DFT results

## melt-quenched amorphous niobium silicon titanium oxide (Nb0.78Si0.15Ti0.07O2.39)
r²SCAN with HSE06's shift results
remark: a learned potential made the glass
calculated optical band gap Eg from the Tauc plot: 4.31 eV
n(633 nm): 2.020

## melt-quenched amorphous Ge-Se-As-S (24 at.% Se, 17 at.% As and 9 at.% S, balance Ge)
r²SCAN with HSE06's shift results
remark: a learned potential made the glass
n(1550 nm): 3.862

## amorphous Sn80Si12Zn8 oxide
r²SCAN+rVV10 results
remark: a learned potential made the glass
mass density: 6.033 g/cc
Young's modulus: 115 GPa
average coordination number of the cations: 5.58
mean bond length ⟨d⟩: 2.030 angstrom
ΔE_form: -1.85 eV/atom

## melt-quenched amorphous tantalum titanium bismuth oxide (Ta0.54Ti0.36Bi0.1O2.22)
r²SCAN+rVV10 results
remark: a learned potential made the glass
mass density: 6.812 g/cc
Young's modulus: 93.3 GPa
average coordination number of the cations: 5.69
mean bond length ⟨d⟩: 1.995 angstrom
ΔE_form: -3.00 eV/atom

## glassy 56.5Al2O3–38.7MgO–4.8La2O3 (mol%)
r²SCAN+rVV10 results
remark: a learned potential made the glass
mass density: 3.381 g/cc
Young's modulus: 145 GPa
average coordination number of the cations: 4.72
mean bond length ⟨d⟩: 1.920 angstrom
ΔE_form: -3.20 eV/atom

## amorphous Sn72Si28 oxide
r²SCAN with HSE06's shift results
remark: a learned potential made the glass
n(633 nm): 1.862

## melt-quenched amorphous Ge-Te-Se (35 at.% Te and 20 at.% Se, balance Ge)
r²SCAN+rVV10 results
remark: a learned potential made the glass
mass density: 5.257 g/cc
Young's modulus: 28.2 GPa
mean coordination: 2.87
mean bond length ⟨d⟩: 2.627 angstrom
ΔE_form: -0.0156 eV/atom

## amorphous Si54Al34P12 oxide
r²SCAN with HSE06's shift results
remark: a learned potential made the glass
calculated optical band gap Eg from the Tauc plot: 6.79 eV
n(633 nm): 1.513